Q: What does GGA-PBEsol give for B1 NSc (+1.5% biaxial strain parallel to (001))?
A: The density of states within about 0.2 eV of the Fermi energy is 0.029 states/eV per atom, the strain energy E<sub>s</sub> is 6.835 meV/atom and the average of the two in-plane principal stresses (tension taken as positive) is 6.539 GPa.

Q: What does GGA-PBEsol give for InLiO (space group P4/mmm, #123) (+1.5% biaxial strain parallel to (001))?
A: The density of states within about 0.2 eV of the Fermi energy is 0.160 states/eV per atom, the strain energy E<sub>s</sub> is 2.320 meV/atom and the average of the two in-plane principal stresses (tension taken as positive) is 2.153 GPa.

Task: estimate the r2SCAN+rVV10 result for Hf<sub>3</sub>InZr<sub>4</sub> (space group Pmm2, #25).
Answer: density of states within about 0.2 eV of the Fermi energy 0.781 states/eV per atom

Q: What does r²SCAN give for Bi (space group Im-3m)?
A: The density of states within about 0.2 eV of the Fermi energy is 0.637 states/eV per atom and the mean carrier speed at the Fermi energy is 13.88 10⁵ m/s.

Q: What does GGA-PBEsol give for CdIn<sub>2</sub>O<sub>6</sub>Sn (space group P-6m2, #187) (in the ZnIn<sub>2</sub>SnO<sub>6</sub> lattice)?
A: The density of states within about 0.2 eV of the Fermi energy is 0.088 states/eV per atom.

Q: What does optB88-vdW give for hexagonal close-packed Re (at a pressure of 10 GPa)?
A: The density of states within about 0.2 eV of the Fermi energy is 0.854 states/eV per atom and the mean carrier speed at the Fermi energy is 5.704 10⁵ m/s.

Q: What does GGA-PBE give for A15 Nb<sub>3</sub>Si (at a pressure of 6 GPa)?
A: The density of states within about 0.2 eV of the Fermi energy is 1.292 states/eV per atom.

Q: What does rev-vdW-DF2 give for BaTe<sub>6</sub>Zr (space group Amm2, #38) (+0.75% biaxial strain parallel to (001)) (remark: doubtful)?
A: The density of states within about 0.2 eV of the Fermi energy is 0.369 states/eV per atom.

Q: What does GGA-PBE give for MoN<sub>2</sub>W (space group Pmm2, #25) ([001] axis strained by -3.6%, remaining dimensions unchanged)?
A: The density of states within about 0.2 eV of the Fermi energy is 0.489 states/eV per atom and the mean carrier speed at the Fermi energy is 5.756 10⁵ m/s.

Task: estimate the r2SCAN+rVV10 result for PtTe2 (space group P-3m1).
Answer: density of states within about 0.2 eV of the Fermi energy 0.391 states/eV per atom and mean carrier speed at the Fermi energy 5.524 10⁵ m/s

Task: estimate the GGA-PBEsol result for Ag<sub>3</sub>Al (space group Fm-3m, #225).
Answer: density of states within about 0.2 eV of the Fermi energy 0.264 states/eV per atom, mean carrier speed at the Fermi energy 13.39 10⁵ m/s, free-carrier plasma energy averaged over all directions 8.846 eV and orientationally averaged ρλ figure of merit 8.612 10⁻¹⁶ Ω m²

Q: What does r2SCAN+rVV10 give for Te<sub>4</sub>TiW (space group P-6m2, #187) (remark: doubtful: the k-mesh, or the interpolation on it, may be too coarse)?
A: The density of states within about 0.2 eV of the Fermi energy is 0.236 states/eV per atom.